Relaxed structures from a DFT study of these cases:
- an N vacancy with added H near the interface of Si3N4 on Si(001)
- an N vacancy near the interface of Si3N4 on Si(001)

They can include metastable forms and reference structures, such as a clean host or a free molecule. Learned potentials proposed many of the starting structures, and made any amorphous part.

A periodic cell (H19N71Si163, charge -1, net moment 1 μB), relaxed in r2SCAN:
253
Lattice="11.5491 0 0 0 11.5491 0 0.5542 0.4135 28.1478" pbc="T T T"
N 6.85 3.495 0.025
N 11.397 5.016 0.052
Si 6.585 8.905 0.083
H 0.092 5.983 0.23
N 6.589 10.591 0.172
N 4.033 3.894 0.442
N 4.161 0.181 0.575
Si 9.732 0.438 0.832
Si 9.939 4.529 0.974
Si 9.743 8.435 0.999
Si 2.467 3.456 1.137
Si 5.629 3.77 1.213
Si 2.55 11.509 1.247
Si 2.812 7.725 1.326
Si 5.644 11.382 1.433
Si 5.202 7.811 1.563
Si 9.978 2.36 2.231
Si 2.121 5.664 2.337
Si 9.777 6.362 2.376
Si 5.875 5.784 2.511
Si 9.63 10.189 2.495
Si 5.985 1.899 2.582
Si 2.153 9.632 2.582
Si 2.262 1.805 2.701
Si 5.704 9.656 2.95
Si 8.03 2.166 3.723
Si 0.185 6.053 3.705
Si 0.203 2.152 3.799
Si 7.867 6.046 3.765
Si 0.095 9.889 3.779
Si 3.954 5.773 3.888
Si 7.816 9.849 3.957
Si 4.135 1.938 4.055
Si 3.823 9.735 4.229
Si 0.177 4.116 5.118
Si 7.918 4.084 5.119
Si 0.155 7.93 5.145
Si 0.154 0.233 5.205
Si 7.881 0.278 5.226
Si 7.839 7.888 5.24
Si 4.03 3.934 5.306
Si 3.929 7.703 5.326
Si 3.987 0.132 5.493
Si 9.817 4.077 6.517
Si 9.792 0.199 6.603
Si 2.051 4.048 6.573
Si 6.004 4.054 6.559
Si 2.001 7.862 6.62
Si 5.913 7.856 6.598
Si 9.793 7.876 6.551
Si 1.999 0.222 6.696
Si 5.994 0.208 6.681
Si 9.792 2.172 7.913
Si 9.79 5.973 7.932
Si 9.78 9.79 7.945
Si 2.025 2.176 7.993
Si 5.954 2.172 7.976
Si 2.03 5.953 7.963
Si 5.942 5.954 7.957
Si 2.043 9.789 7.976
Si 5.947 9.78 7.969
Si 3.994 2.193 9.303
Si 7.887 2.189 9.31
Si 11.664 2.185 9.348
Si 3.983 5.995 9.286
Si 7.862 5.986 9.304
Si 11.685 5.97 9.334
Si 3.992 9.808 9.306
Si 7.857 9.774 9.335
Si 11.687 9.779 9.348
Si 3.989 0.221 10.597
Si 7.859 0.224 10.594
Si 11.689 0.212 10.623
Si 3.97 4.118 10.685
Si 7.848 4.108 10.707
Si 11.677 4.103 10.735
Si 3.982 7.886 10.7
Si 7.838 7.856 10.735
Si 11.701 7.858 10.744
Si 5.922 0.268 11.919
Si 9.766 0.18 11.954
Si 2.073 0.256 11.957
Si 5.89 4.159 12.039
Si 2.068 4.136 12.083
Si 9.757 4.13 12.084
Si 9.766 7.828 12.092
Si 2.087 7.885 12.124
Si 5.885 7.879 12.095
Si 9.757 2.119 13.255
Si 2.079 2.166 13.341
Si 5.819 2.193 13.28
Si 9.772 9.809 13.322
Si 2.057 9.915 13.336
Si 5.952 9.913 13.277
Si 2.1 5.981 13.594
Si 5.853 5.986 13.573
Si 9.763 5.979 13.591
Si 7.786 2.103 14.487
Si 11.665 2.104 14.603
Si 4.033 10.079 14.587
Si 7.857 9.793 14.661
Si 11.67 9.856 14.69
Si 3.961 2.276 14.756
Si 7.782 5.959 14.95
Si 11.721 5.986 14.982
Si 3.982 5.969 15.112
Si 7.798 0.24 15.854
Si 11.562 0.244 16.009
Si 7.802 3.826 16.032
Si 4.084 8.248 15.964
Si 3.971 0.387 16.095
Si 11.672 3.87 16.123
Si 7.811 7.992 16.218
Si 11.793 8.051 16.205
Si 3.962 3.849 16.573
Si 9.584 0.795 17.237
Si 1.937 0.302 17.33
Si 6.005 0.269 17.338
Si 9.707 3.266 17.258
Si 2.285 8.751 17.338
H 9.733 9.929 17.308
Si 9.8 8.427 17.409
Si 5.878 8.628 17.434
Si 6.172 3.241 17.635
Si 1.78 3.374 17.748
N 6.004 10.251 18.13
N 2.041 10.326 18.202
N 1.606 1.683 18.421
N 6.344 1.601 18.46
N 2.606 7.571 18.571
H 11.546 6.657 18.706
N 5.525 7.613 18.798
N 9.678 4.105 18.855
N 6.588 4.464 18.859
N 1.258 4.526 19.012
H 5.449 10.26 18.983
H 6.331 7.191 19.249
N 3.881 5.238 19.33
Si 4.071 6.946 19.38
Si 1.078 7.386 19.399
Si 9.173 11.6 19.478
Si 8.112 4.212 19.678
Si 11.219 4.219 19.735
Si 10.108 8.674 19.729
N 10.821 0.346 19.922
Si 0.725 1.294 19.903
N 11.849 8.893 19.859
Si 1.566 10.11 19.866
H 4.713 2.908 19.968
Si 5.212 4.295 19.95
Si 7.16 1.27 20.09
Si 2.357 5.098 20.235
N 9.111 10.013 20.234
N 11.784 2.775 20.52
N 7.628 2.821 20.616
H 3.716 9.709 20.65
N 2.795 9.301 20.709
N 1.682 6.627 20.78
H 6.315 8.893 20.801
H 10.941 11.357 20.772
N 1.595 11.579 20.818
N 9.373 7.701 21.016
N 8.333 5.112 21.159
N 4.23 7.066 21.203
N 10.936 4.997 21.282
N 6.25 0.64 21.459
Si 2.749 7.813 21.518
N 5.624 4.76 21.57
H 6.496 5.292 21.595
Si 8.491 9.148 21.616
N 6.752 9.252 21.648
N 2.944 4.46 21.729
Si 9.621 6.122 21.727
Si 11.173 3.359 21.975
Si 8.255 3.596 22.001
N 3.178 1.673 22.214
Si 4.276 5.596 22.162
Si 2.652 11.521 22.236
N 9.697 2.683 22.343
Si 5.939 10.6 22.325
N 4.286 11.012 22.271
Si 4.821 1.185 22.372
H 11.598 8.798 22.57
Si 2.497 3.144 22.738
H 11.032 11.496 22.849
N 0.808 2.982 23.125
N 11.347 7.965 23.086
N 2.442 8.122 23.1
N 9.008 9.477 23.278
N 9.356 6.374 23.472
N 7.983 3.795 23.722
N 2.065 10.852 23.797
N 8.256 0.92 23.935
N 5.401 1.81 23.889
Si 9.094 2.399 23.905
N 4.257 5.894 23.867
Si 1.169 7.431 23.926
Si 9.867 8.037 23.885
N 10.882 11.489 23.852
N 1.409 5.785 24.052
N 6.332 10.704 24.057
H 4.475 7.941 24.181
Si 9.229 11.034 24.232
N 3.093 3.495 24.294
Si 2.705 9.278 24.32
Si 6.655 0.801 24.548
H 0.627 5.276 24.451
Si 8.418 5.298 24.503
Si 2.859 5.168 24.708
N 4.354 8.83 24.659
Si 12.011 2.742 24.779
Si 0.793 11.53 24.797
N 7.063 6.269 24.884
N 10.306 2.525 25.026
Si 4.445 2.728 25.042
Si 5.516 5.595 24.991
N 1.459 8.432 25.334
Si 5.643 9.719 25.293
N 1.29 1.486 25.526
N 10.142 8.357 25.602
N 5.242 4.079 25.74
N 11.978 4.089 25.84
N 8.839 10.791 25.914
N 9.129 4.845 26.032
Si 10.35 3.707 26.231
N 11.915 10.695 26.173
N 6.607 0.988 26.264
N 3.913 1.717 26.333
N 7.009 8.786 26.312
Si 11.709 9.014 26.286
N 2.838 5.288 26.447
Si 8.851 9.174 26.398
N 5.206 6.459 26.547
Si 6.781 7.026 26.452
N 4.787 10.569 26.48
Si 2.293 1.706 26.948
H 4.051 10.028 26.918
Si 5.037 0.617 27.012
Si 4.457 4.999 27.04
Si 1.424 4.563 27.124
Si 8.031 11.898 27.093
H 10.355 3.223 27.61
Si 8.59 5.035 27.696
N 7.795 6.534 27.701
N 9.062 1.317 27.923
N 2.037 3.174 27.929
Si 12.009 11.056 27.853
H 2.997 8.331 28.04
N 2.042 11.874 28.001
H 7.742 2.94 28.128
H 8.385 7.265 28.09
N 8.862 8.944 28.1
N 11.629 9.225 28.052

A periodic cell (H19N71Si163, charge -2), relaxed in r2SCAN:
253
Lattice="11.5491 0 0 0 11.5491 0 0.5542 0.4135 28.1478" pbc="T T T"
N 6.842 3.495 0.021
N 11.388 5.014 0.047
Si 6.581 8.903 0.093
H 0.099 5.973 0.248
N 6.581 10.589 0.171
N 4.029 3.889 0.441
N 4.156 0.176 0.574
Si 9.726 0.437 0.837
Si 9.933 4.528 0.981
Si 9.739 8.433 1.005
Si 2.462 3.454 1.142
Si 5.625 3.768 1.216
Si 2.809 7.723 1.327
Si 2.543 11.506 1.25
Si 5.638 11.38 1.437
Si 5.196 7.805 1.563
Si 9.973 2.36 2.235
Si 2.119 5.663 2.339
Si 9.773 6.362 2.379
Si 5.872 5.779 2.514
Si 9.628 10.188 2.497
Si 5.979 1.898 2.585
Si 2.146 9.628 2.582
Si 2.256 1.802 2.701
Si 5.7 9.65 2.949
Si 8.025 2.164 3.723
Si 0.183 6.051 3.708
Si 0.199 2.149 3.802
Si 7.864 6.041 3.768
Si 0.092 9.886 3.782
Si 3.95 5.772 3.89
Si 7.812 9.845 3.956
Si 4.128 1.937 4.054
Si 3.819 9.729 4.229
Si 0.174 4.113 5.121
Si 7.915 4.08 5.123
Si 0.15 0.229 5.21
Si 7.877 0.274 5.226
Si 0.153 7.926 5.151
Si 7.835 7.885 5.244
Si 4.025 3.932 5.31
Si 3.922 7.699 5.334
Si 3.982 0.127 5.49
Si 9.815 4.073 6.521
Si 9.787 0.196 6.605
Si 2.047 4.045 6.579
Si 6 4.053 6.564
Si 1.996 7.857 6.629
Si 5.909 7.854 6.603
Si 9.79 7.873 6.555
Si 1.997 0.215 6.698
Si 5.988 0.205 6.681
Si 9.789 2.168 7.914
Si 9.784 5.969 7.934
Si 9.772 9.788 7.945
Si 2.026 2.17 7.995
Si 5.949 2.169 7.976
Si 2.026 5.948 7.971
Si 5.936 5.951 7.961
Si 2.037 9.786 7.981
Si 5.939 9.778 7.97
Si 3.991 2.188 9.309
Si 7.884 2.187 9.31
Si 11.663 2.18 9.349
Si 3.979 5.991 9.293
Si 7.857 5.985 9.308
Si 11.679 5.969 9.339
Si 3.986 9.804 9.312
Si 7.85 9.773 9.336
Si 11.678 9.78 9.351
Si 3.985 0.217 10.605
Si 7.853 0.222 10.597
Si 11.683 0.21 10.63
Si 3.966 4.113 10.693
Si 7.842 4.104 10.71
Si 11.674 4.099 10.738
Si 3.974 7.882 10.708
Si 7.828 7.856 10.74
Si 11.692 7.859 10.748
Si 5.919 0.266 11.922
Si 9.759 0.181 11.958
Si 2.068 0.254 11.964
Si 5.889 4.157 12.044
Si 2.062 4.135 12.087
Si 9.753 4.129 12.083
Si 9.758 7.829 12.093
Si 2.077 7.885 12.127
Si 5.877 7.876 12.101
Si 9.749 2.12 13.259
Si 2.072 2.166 13.348
Si 5.812 2.191 13.284
Si 9.766 9.81 13.325
Si 2.053 9.913 13.342
Si 5.947 9.91 13.279
Si 2.089 5.984 13.597
Si 5.844 5.983 13.578
Si 9.756 5.98 13.589
Si 7.778 2.104 14.494
Si 11.656 2.106 14.609
Si 4.03 10.079 14.595
Si 7.851 9.795 14.665
Si 11.666 9.857 14.696
Si 3.955 2.276 14.764
Si 7.777 5.96 14.953
Si 11.71 5.99 14.989
Si 3.971 5.971 15.119
Si 7.788 0.24 15.86
Si 11.554 0.244 16.014
Si 7.793 3.83 16.038
Si 4.08 8.246 15.971
Si 3.96 0.387 16.102
Si 11.663 3.873 16.128
Si 7.803 7.994 16.221
Si 11.79 8.053 16.213
Si 3.954 3.849 16.575
Si 9.576 0.799 17.24
Si 1.93 0.305 17.334
Si 5.995 0.272 17.341
Si 9.699 3.265 17.26
Si 2.281 8.761 17.341
H 9.72 9.934 17.334
Si 9.793 8.43 17.41
Si 5.874 8.632 17.437
Si 6.16 3.243 17.634
Si 1.772 3.377 17.747
N 5.997 10.254 18.139
N 2.034 10.332 18.217
N 1.598 1.686 18.428
N 6.335 1.603 18.468
N 2.606 7.589 18.587
H 11.546 6.663 18.708
N 5.523 7.62 18.809
N 9.67 4.108 18.861
N 6.579 4.465 18.865
N 1.249 4.53 19.016
H 5.436 10.263 18.989
N 3.873 5.244 19.336
H 6.329 7.196 19.258
Si 4.068 6.95 19.384
Si 1.074 7.394 19.404
Si 9.164 11.6 19.476
Si 8.104 4.212 19.68
Si 11.21 4.222 19.736
Si 10.099 8.673 19.729
N 10.809 0.351 19.929
Si 0.714 1.298 19.904
N 11.839 8.896 19.87
Si 1.551 10.117 19.874
H 4.702 2.912 19.976
Si 5.203 4.297 19.952
Si 7.153 1.27 20.089
Si 2.348 5.101 20.237
N 9.103 10.013 20.238
N 11.776 2.78 20.522
N 7.622 2.82 20.62
H 3.709 9.686 20.609
N 2.778 9.318 20.738
N 1.673 6.63 20.786
H 6.314 8.9 20.798
H 10.928 11.367 20.783
N 1.581 11.586 20.824
N 9.365 7.7 21.021
N 8.324 5.112 21.164
N 4.223 7.071 21.208
N 10.928 5 21.286
N 6.244 0.64 21.461
Si 2.74 7.815 21.524
N 5.615 4.763 21.573
H 6.489 5.291 21.599
Si 8.486 9.149 21.618
N 2.936 4.463 21.732
Si 9.613 6.122 21.73
N 6.747 9.252 21.651
Si 11.167 3.362 21.977
Si 8.25 3.594 22.003
N 3.171 1.671 22.216
Si 4.267 5.599 22.163
Si 2.648 11.513 22.233
N 9.693 2.684 22.346
Si 5.935 10.601 22.326
N 4.283 11.014 22.278
Si 4.815 1.184 22.374
H 11.593 8.792 22.57
Si 2.491 3.143 22.738
H 11.027 11.494 22.85
N 0.802 2.982 23.127
N 11.34 7.962 23.091
N 2.436 8.115 23.107
N 9.002 9.476 23.28
N 9.35 6.373 23.476
N 7.977 3.793 23.724
N 2.059 10.846 23.798
N 8.251 0.919 23.935
N 5.397 1.81 23.89
Si 9.089 2.398 23.907
N 4.25 5.894 23.87
Si 1.161 7.428 23.933
Si 9.86 8.036 23.889
N 10.877 11.488 23.853
N 1.4 5.782 24.058
N 6.328 10.703 24.058
H 4.47 7.939 24.182
Si 9.224 11.033 24.234
N 3.088 3.493 24.294
Si 2.7 9.274 24.324
Si 6.65 0.8 24.55
H 0.622 5.272 24.465
Si 8.412 5.295 24.506
Si 2.853 5.165 24.711
N 4.35 8.828 24.659
Si 12.005 2.738 24.78
Si 0.789 11.526 24.798
N 7.057 6.266 24.884
N 10.301 2.521 25.028
Si 4.439 2.726 25.043
Si 5.509 5.593 24.993
N 1.454 8.429 25.34
Si 5.64 9.717 25.293
N 1.287 1.483 25.525
N 10.136 8.356 25.605
N 5.236 4.077 25.74
N 11.973 4.085 25.841
N 8.833 10.789 25.914
N 9.124 4.842 26.032
Si 10.344 3.703 26.234
N 11.909 10.694 26.173
N 6.602 0.987 26.265
N 3.909 1.713 26.332
N 7.005 8.783 26.307
Si 11.703 9.013 26.291
N 2.832 5.286 26.448
Si 8.844 9.172 26.4
N 5.201 6.456 26.547
Si 6.776 7.025 26.452
N 4.781 10.567 26.477
Si 2.288 1.703 26.95
H 4.055 10.021 26.926
Si 5.032 0.613 27.014
Si 4.452 4.996 27.043
Si 1.418 4.559 27.127
Si 8.026 11.896 27.096
H 10.35 3.218 27.612
Si 8.587 5.033 27.7
N 7.794 6.533 27.695
N 9.06 1.314 27.922
N 2.034 3.171 27.927
Si 12.003 11.055 27.857
H 2.992 8.332 28.041
N 2.038 11.871 27.999
H 7.734 2.94 28.125
H 8.379 7.264 28.092
N 8.857 8.944 28.101
N 11.623 9.223 28.053

A periodic cell (H19N71Si163), relaxed in r2SCAN:
253
Lattice="11.5491 0 0 0 11.5491 0 0.5542 0.4135 28.1478" pbc="T T T"
N 6.868 3.53 0.029
Si 6.584 8.951 0.044
N 11.415 5.021 0.076
N 6.578 10.64 0.122
H 0.118 5.985 0.257
N 4.048 3.94 0.456
N 4.173 0.222 0.565
Si 9.736 0.46 0.797
Si 9.943 4.55 0.98
Si 9.741 8.468 0.965
Si 2.489 3.466 1.138
Si 5.647 3.802 1.215
Si 2.564 11.523 1.233
Si 2.822 7.731 1.322
Si 5.661 11.417 1.411
Si 5.219 7.837 1.54
Si 9.978 2.368 2.223
Si 2.131 5.67 2.34
Si 9.782 6.388 2.37
Si 5.89 5.812 2.508
Si 9.642 10.205 2.478
Si 5.996 1.921 2.579
Si 2.17 9.643 2.572
Si 2.273 1.81 2.699
Si 5.722 9.68 2.927
Si 8.039 2.166 3.726
Si 0.19 6.058 3.702
Si 0.208 2.149 3.792
Si 7.88 6.054 3.767
Si 0.105 9.887 3.767
Si 3.969 5.776 3.887
Si 7.831 9.852 3.948
Si 4.147 1.934 4.056
Si 3.843 9.738 4.218
Si 0.181 4.112 5.112
Si 7.927 4.084 5.117
Si 0.165 7.929 5.142
Si 0.163 0.226 5.197
Si 7.89 0.272 5.226
Si 7.851 7.889 5.239
Si 4.042 3.931 5.301
Si 3.945 7.704 5.319
Si 4 0.125 5.494
Si 9.823 4.063 6.519
Si 9.803 0.183 6.602
Si 2.058 4.035 6.566
Si 6.014 4.035 6.561
Si 5.925 7.841 6.599
Si 2.016 7.851 6.615
Si 9.804 7.863 6.554
Si 2.008 0.204 6.692
Si 6.006 0.188 6.685
Si 9.799 2.155 7.919
Si 9.801 5.953 7.94
Si 2.027 2.157 7.989
Si 5.965 2.15 7.981
Si 2.042 5.936 7.962
Si 5.955 5.935 7.96
Si 2.055 9.77 7.979
Si 5.959 9.758 7.976
Si 9.793 9.772 7.953
Si 3.995 2.158 9.298
Si 7.895 2.153 9.32
Si 11.697 5.937 9.342
Si 3.994 5.96 9.289
Si 7.872 5.951 9.315
Si 7.869 9.742 9.342
Si 4.005 9.777 9.311
Si 11.672 2.155 9.352
Si 11.701 9.749 9.355
Si 3.997 0.19 10.6
Si 7.87 0.186 10.605
Si 11.694 0.18 10.629
Si 3.978 4.074 10.685
Si 7.859 4.069 10.719
Si 11.694 4.065 10.746
Si 3.995 7.849 10.704
Si 7.851 7.822 10.743
Si 11.706 7.822 10.752
Si 5.929 0.226 11.927
Si 2.079 0.209 11.961
Si 5.891 4.09 12.048
Si 9.776 11.675 11.97
Si 2.088 4.081 12.102
Si 9.774 4.074 12.096
Si 2.097 7.834 12.127
Si 5.896 7.833 12.106
Si 9.773 7.786 12.113
Si 5.853 2.13 13.317
Si 9.772 2.061 13.27
Si 2.05 9.861 13.335
Si 5.954 9.874 13.285
Si 2.108 2.105 13.361
Si 9.771 9.761 13.358
Si 2.112 5.932 13.607
Si 5.856 5.918 13.567
Si 9.773 5.92 13.599
Si 7.821 2.027 14.536
Si 11.687 2.019 14.603
Si 4.022 10.031 14.58
Si 7.84 9.748 14.686
Si 11.682 9.778 14.716
Si 3.99 2.188 14.792
Si 7.783 5.854 14.93
Si 11.731 5.922 14.994
Si 3.996 5.927 15.119
Si 7.813 11.73 15.932
Si 4.089 8.226 15.975
Si 11.59 11.719 16.028
Si 3.976 0.284 16.145
Si 7.826 3.749 16.085
Si 11.66 3.787 16.108
Si 7.76 7.877 16.155
Si 11.809 7.976 16.248
Si 3.969 3.795 16.572
H 9.593 9.794 17.155
Si 9.638 0.657 17.314
Si 9.74 3.138 17.302
Si 9.727 8.306 17.336
Si 2.324 8.678 17.4
Si 5.994 11.726 17.41
Si 1.938 11.771 17.399
Si 5.883 8.54 17.455
Si 6.147 3.18 17.661
Si 1.764 3.294 17.719
N 6.044 10.139 18.185
N 2.042 10.234 18.267
N 1.573 1.627 18.479
N 6.256 1.576 18.495
N 2.755 7.417 18.545
N 5.634 7.365 18.718
H 6.394 6.7 18.822
N 9.752 3.985 18.909
N 6.629 4.352 18.929
N 1.304 4.521 18.931
H 11.564 7.169 18.897
H 6.796 10.085 18.886
N 4.004 5.053 19.42
Si 4.169 6.805 19.378
Si 1.333 7.327 19.533
N 11.025 9.985 19.516
Si 9.595 11.286 19.511
Si 9.834 8.733 19.64
Si 8.184 4.11 19.716
Si 11.301 4.236 19.757
Si 1.145 10.153 19.798
Si 0.714 1.345 20.039
Si 7.235 1.164 20.08
Si 5.379 4.269 20.14
N 8.649 9.942 20.127
Si 2.441 4.885 20.243
N 10.598 0.891 20.273
N 1.601 8.731 20.54
H 10.075 1.69 20.604
N 0.489 2.914 20.646
H 4.989 2.818 20.687
N 7.626 2.761 20.714
N 1.742 6.329 20.812
H 4.057 10.291 20.819
N 1.568 11.542 20.81
N 9.335 7.736 21.022
N 8.373 5.096 21.135
H 6.106 8.654 21.074
N 4.161 7.136 21.159
N 10.954 5.056 21.278
N 6.064 0.59 21.463
Si 2.583 7.727 21.501
Si 8.334 9.143 21.622
N 5.74 4.972 21.663
H 6.581 5.547 21.65
Si 9.624 6.153 21.709
N 3.095 4.353 21.772
N 6.601 9.175 21.798
N 4.021 10.419 21.834
Si 11.259 3.478 22.039
Si 8.285 3.627 22.036
Si 4.995 1.697 22.2
Si 4.285 5.68 22.186
Si 2.675 11.477 22.17
N 3.272 1.595 22.258
Si 5.724 10.573 22.286
N 9.775 2.788 22.371
H 11.603 8.728 22.432
Si 2.541 3.097 22.801
H 11.053 11.536 22.785
N 11.338 7.974 23.055
N 2.445 8.096 23.09
N 0.854 3.003 23.191
N 8.974 9.516 23.246
N 9.335 6.402 23.452
N 8.009 3.808 23.748
N 5.496 2.037 23.813
Si 9.852 8.076 23.839
N 2.147 10.868 23.776
N 10.922 11.506 23.797
N 8.259 0.933 23.855
Si 9.128 2.411 23.905
N 4.244 5.936 23.892
Si 1.145 7.44 23.918
N 6.073 10.834 23.998
N 1.394 5.792 24.063
H 4.476 7.939 24.19
Si 9.261 11.06 24.174
N 3.118 3.515 24.341
Si 2.706 9.264 24.291
Si 6.642 0.868 24.458
H 0.622 5.284 24.485
Si 8.425 5.326 24.507
Si 2.851 5.194 24.725
N 4.339 8.828 24.661
Si 12.015 2.739 24.823
Si 0.834 11.539 24.755
N 7.068 6.298 24.889
Si 5.515 5.646 25.007
N 10.309 2.511 25.062
Si 4.492 2.8 25.067
N 1.449 8.446 25.311
Si 5.59 9.765 25.28
N 1.326 1.485 25.519
N 10.136 8.396 25.56
N 5.261 4.142 25.78
N 11.979 4.089 25.873
N 8.839 10.833 25.855
N 9.145 4.878 26.033
N 11.93 10.716 26.134
N 6.606 1.006 26.19
Si 10.344 3.719 26.249
N 3.954 1.724 26.296
N 7.009 8.838 26.276
Si 11.702 9.039 26.254
Si 6.788 7.075 26.444
Si 8.851 9.22 26.355
N 2.836 5.329 26.464
N 4.772 10.573 26.511
N 5.207 6.523 26.557
Si 2.331 1.715 26.929
Si 5.061 0.626 26.996
H 4.069 10.027 26.992
Si 8.034 11.934 27.035
Si 1.437 4.573 27.142
Si 4.46 5.066 27.062
H 10.334 3.251 27.632
Si 8.601 5.077 27.694
N 7.808 6.579 27.69
Si 12.023 11.08 27.815
N 9.062 1.336 27.893
N 2.079 3.18 27.921
H 2.997 8.328 28.038
N 11.628 9.254 28.02
N 2.063 11.885 27.984
H 7.762 2.976 28.126
H 8.398 7.309 28.08
N 8.864 8.998 28.063
